DFT results

Fm-3m Pd(100) on Fm-3m NaI(100)
functional: r²SCAN+rVV10
shortest distance across: 2.66 Å
interface dipole: 1.81 eV

trigonal Sc2C(0001)/tetragonal AgAlSe2(101) interface
functional: r²SCAN+rVV10
shortest distance across: 2.72 Å
interface dipole: -0.240 eV

Pm-3m SmRh(110) on P3121 GeO2(10-11)
functional: r²SCAN+rVV10
shortest distance across: 2.24 Å

I41/amd YSi2(001) on P4/nmm TmOI(001)
functional: r²SCAN+rVV10
shortest distance across: 3.91 Å
interface dipole: 0.464 eV

Pm-3m PrCd(100) on I4/mmm K2MgH4(001), fit 2
functional: r²SCAN+rVV10
shortest distance across: 2.57 Å
interface dipole: 2.05 eV

Fm-3m TiN(100) on Fm-3m Li2Te(110)
functional: r²SCAN+rVV10
shortest distance across: 2.17 Å
interface dipole: -0.346 eV

orthorhombic ZrSi2(021)/tetragonal Nd2O2Te(103) interface
functional: r²SCAN+rVV10
shortest distance across: 1.79 Å
interface dipole: 1.46 eV

hexagonal YSi2(10-10)/tetragonal Bi2O2Te(112) interface, lattice match 3
functional: r²SCAN+rVV10
shortest distance across: 2.57 Å
interface dipole: 0.715 eV

hexagonal Cd(0001)/rhombohedral Ba3As2O8(0001) interface
functional: r²SCAN+rVV10
shortest distance across: 2.69 Å
interface dipole: 1.80 eV

hexagonal NbN(10-10)/cubic MgSe(100) interface
functional: r²SCAN+rVV10
shortest distance across: 2.60 Å
interface dipole: 0.323 eV

P41212 Ti5Si4(100) on R-3m RbErS2(0001)
functional: r²SCAN+rVV10
shortest distance across: 3.51 Å
interface dipole: 2.52 eV

cubic Pd3Sn(111)/tetragonal BaS3(001) interface
functional: r²SCAN+rVV10
shortest distance across: 2.37 Å
interface dipole: -0.392 eV

cubic Au(100)/orthorhombic SrIn2O4(100) interface
functional: r²SCAN+rVV10
shortest distance across: 2.17 Å
interface dipole: 0.0586 eV

hexagonal YSi2(10-10)/rhombohedral TeO3(12-32) interface
functional: r²SCAN+rVV10
shortest distance across: 1.61 Å
interface dipole: -1.95 eV

Fm-3m Pt(100) on Cm B4C(010)
functional: r²SCAN+rVV10
shortest distance across: 1.99 Å

cubic ScAl3(100)/rhombohedral CuAlO2(01-12) interface
functional: r²SCAN+rVV10
shortest distance across: 1.84 Å
interface dipole: 0.442 eV

P4/nmm HfSiS(001) on Pnma TlF3(010)
functional: r²SCAN+rVV10
shortest distance across: 1.99 Å
interface dipole: -2.48 eV

cubic Ta(110)/orthorhombic Bi2Al4O9(100) interface
functional: r²SCAN+rVV10
shortest distance across: 1.99 Å
interface dipole: 2.39 eV

cubic TiN(100)/hexagonal WSe2(0001) interface
functional: r²SCAN+rVV10
shortest distance across: 2.98 Å
interface dipole: -1.23 eV

TaN(10-10) [P-6m2]/tetragonal ZnSiAs2(101) interface
functional: r²SCAN+rVV10
shortest distance across: 2.01 Å
interface dipole: 0.343 eV

I4/mmm Pr2O2Te(102) on P-4m2 Si3Ge(110) [diamond structure (100)]
functional: r²SCAN+rVV10
shortest distance across: 1.68 Å
interface dipole: -1.91 eV

Pm-3m ThTe(110) on Fm-3m GeTe(100)
functional: r²SCAN+rVV10
shortest distance across: 3.11 Å
interface dipole: -1.56 eV

orthorhombic CrB(010)/tetragonal AlInAs2(001) [zincblende (100)] interface
functional: r²SCAN+rVV10
shortest distance across: 2.43 Å
interface dipole: -0.0162 eV

cubic TiRe(110)/cubic La2Hf2O7(110) interface
functional: r²SCAN+rVV10
shortest distance across: 1.98 Å
interface dipole: 2.02 eV